Calculated properties

At the r2SCAN+rVV10 level, Fm-3m SrTe(100) on R-3m Ba2NF(0001) shows an interfacial work of separation of 0.802 J/m^2, a closest atomic contact across the interface of 2.31 Å and an interfacial dipole energy of 0.303 eV. According to r2SCAN+rVV10, BaO2 (001)/tetragonal BaTiO3 (210) has an interfacial work of separation of 1.15 J/m^2, a closest atomic contact across the interface of 2.05 Å and an interfacial dipole energy of -0.698 eV. At the r2SCAN+rVV10 level, cubic ZrO2 (111)/K3Bi (0001) shows an interfacial work of separation of 0.257 J/m^2, a closest atomic contact across the interface of 3.19 Å and an interfacial dipole energy of 0.917 eV. At the r2SCAN+rVV10 level, P-3m1 Li2CeP2(0001) on Fd-3m Ge(111) shows an interfacial work of separation of 1.34 J/m^2, a closest atomic contact across the interface of 2.40 Å and an interfacial dipole energy of -1.46 eV. According to r2SCAN+rVV10, AlAsO4 (0001)/ZrS2 (0001) has an interfacial work of separation of 0.319 J/m^2, a closest atomic contact across the interface of 2.44 Å and an interfacial dipole energy of 0.646 eV. According to r2SCAN+rVV10, Fm-3m Pt(111) on Fm-3m La(111), fit 3 has an interfacial work of separation of 4.55 J/m^2, a closest atomic contact across the interface of 2.64 Å and a Φ(Pt) − Φ(La) of 2.45 eV. At the r2SCAN+rVV10 level, TiW (111) [bcc (111)]/Pd13Te3 (111) shows an interfacial work of separation of 5.67 J/m^2, a closest atomic contact across the interface of 2.58 Å and a Φ(TiW) − Φ(Pd13Te3) of -1.32 eV. At the r2SCAN+rVV10 level, Al5C3N (0001)/BaAl2O4 (0001) shows an interfacial work of separation of 1.64 J/m^2, a closest atomic contact across the interface of 1.86 Å and an interfacial dipole energy of 0.997 eV. At the r2SCAN+rVV10 level, InP (110)/cubic CdS (110) shows an interfacial work of separation of 1.40 J/m^2, a closest atomic contact across the interface of 2.52 Å and an interfacial dipole energy of -0.205 eV. At the r2SCAN+rVV10 level, Al (110)/NdCd (110) shows an interfacial work of separation of 1.94 J/m^2, a closest atomic contact across the interface of 2.75 Å and a Φ(Al) − Φ(NdCd) of 0.737 eV. At the r2SCAN+rVV10 level, rock salt-structured ZrC (001) with a Mo (110) overlayer shows an interfacial work of separation of 3.46 J/m^2, a work of adhesion W_ad (at most 2γ_metal) of 3.46 J/m^2, a wetting angle θ of 88.4 ° and an interface distance d_int of 1.69 Å. According to r2SCAN+rVV10, TaSi2 (10-10)/Nb4O5 (100), lattice match 2 has an interfacial work of separation of 3.49 J/m^2, a closest atomic contact across the interface of 1.71 Å and a Φ(TaSi2) − Φ(Nb4O5) of -0.414 eV. According to r2SCAN+rVV10, Pm-3m NbO(100) on P-3m1 Ta2C(01-11), fit 2 has an interfacial work of separation of 4.27 J/m^2, a closest atomic contact across the interface of 2.22 Å and a Φ(NbO) − Φ(Ta2C) of -1.47 eV. According to r2SCAN+rVV10, AlInN2 (010) [wurtzite (10-10)]/HfS2 (0001) has an interfacial work of separation of 0.551 J/m^2, a closest atomic contact across the interface of 2.72 Å and an interfacial dipole energy of -0.139 eV. At the r2SCAN+rVV10 level, InF3 (0001)/CaF2 (111) shows an interfacial work of separation of 0.593 J/m^2, a closest atomic contact across the interface of 2.03 Å and an interfacial dipole energy of 0.638 eV. According to r2SCAN+rVV10, KDyS2 (10-11)/CuGaS2 (110) has an interfacial work of separation of 0.386 J/m^2, a closest atomic contact across the interface of 2.28 Å and an interfacial dipole energy of -1.40 eV. At the r2SCAN+rVV10 level, Rb2O (110)/GaAs (110), lattice match 3 shows an interfacial work of separation of 0.924 J/m^2, a closest atomic contact across the interface of 1.79 Å and an interfacial dipole energy of -2.00 eV. According to r2SCAN+rVV10, tetragonal ZrO2 (101)/Zr2N2S (0001) has an interfacial work of separation of 2.81 J/m^2, a closest atomic contact across the interface of 2.06 Å and an interfacial dipole energy of 0.396 eV. At the r2SCAN+rVV10 level, YPd3 (100)/AgIn5Se8 (001) (remark: this method failed a lab check: work of separation) shows an interfacial work of separation of 1.58 J/m^2. At the r2SCAN+rVV10 level, c-BN (110)/Na2PtO2 (001) shows an interfacial work of separation of 0.530 J/m^2, a closest atomic contact across the interface of 2.48 Å and an interfacial dipole energy of 0.980 eV. According to r2SCAN+rVV10, CoSn (0001)/YNiSb (110) (remark: this method failed a lab check: work of separation) has an interfacial work of separation of 2.46 J/m^2. According to r2SCAN+rVV10, CoPt (100)/V3Ge (110) has an interfacial work of separation of 6.28 J/m^2, a closest atomic contact across the interface of 2.41 Å and a Φ(CoPt) − Φ(V3Ge) of 0.910 eV. At the r2SCAN+rVV10 level, Sn (100)/Au2O3 (100) (remark: this method failed a lab check: work of separation) shows an interfacial work of separation of 3.24 J/m^2. At the r2SCAN+rVV10 level, Fm-3m NbN(100) on R-3 ZnPtF6(11-20) (remark: this method failed a lab check: work of separation) shows an interfacial work of separation of 3.00 J/m^2. At the r2SCAN+rVV10 level, Pnma Co2Si(001) on Fm-3m ZrO2(111) (remark: this method failed a lab check: work of separation) shows an interfacial work of separation of 1.04 J/m^2. At the r2SCAN+rVV10 level, Cu (100)/SmRh (100), lattice match 3 shows an interfacial work of separation of 3.91 J/m^2, a closest atomic contact across the interface of 2.54 Å and a Φ(Cu) − Φ(SmRh) of 0.441 eV. At the r2SCAN+rVV10 level, Pm-3m TmAu(110) on F-43m CuBr(110) (remark: this method failed a lab check: work of separation) shows an interfacial work of separation of 1.61 J/m^2. At the r2SCAN+rVV10 level, TaIr3 (100)/TiN (100) shows an interfacial work of separation of 2.78 J/m^2, a closest atomic contact across the interface of 2.14 Å and a Φ(TaIr3) − Φ(TiN) of 2.20 eV. According to r2SCAN+rVV10, hexagonal MoTe2 (0001)/SrAl4O7 (100) has an interfacial work of separation of 0.320 J/m^2, a closest atomic contact across the interface of 3.16 Å and an interfacial dipole energy of 0.322 eV. At the r2SCAN+rVV10 level, Au (111)/Ca4Bi2O (001), lattice match 2 (remark: this method failed a lab check: work of separation) shows an interfacial work of separation of 1.32 J/m^2. At the r2SCAN+rVV10 level, P63/mmc BN(0001) on P63/mmc LaSeF(0001) shows an interfacial work of separation of 0.227 J/m^2, a closest atomic contact across the interface of 2.74 Å and an interfacial dipole energy of -0.187 eV. At the r2SCAN+rVV10 level, Ni2Si (001)/ZrCoBi (110) (remark: this method failed a lab check: work of separation) shows an interfacial work of separation of 3.03 J/m^2.